At the r2SCAN+D4 level, the (010) surface plane of CdHg₄SSe₄ in No. 44 (6.5 Å thick) shows an ionization potential of 5.45 eV. At the DFT (LDA) level, the (001) surface of AgS2 in Pa-3 (9.2 Å film) shows a work function Φ of 5.34 eV. At the DFT-r2SCAN level, the point defect Hg_Ag in YAgS₂ in No. 10 (site fraction 1/8) (remark: doubtful) shows a net spin magnetization integrated over the cell of 0.923 μ_B. At the DFT-r2SCAN level, the point defect Se_P (next to 4 Ga) in InGa₇P₈ in No. 119 (site fraction 1/16) shows an a-axis lattice constant of 7.860 Å, a unit-cell parameter c of 10.99 Å, a mean dopant–neighbour distance over the 4 closest atoms of 2.559 Å and a relative change in volume per atom of 1.452 %.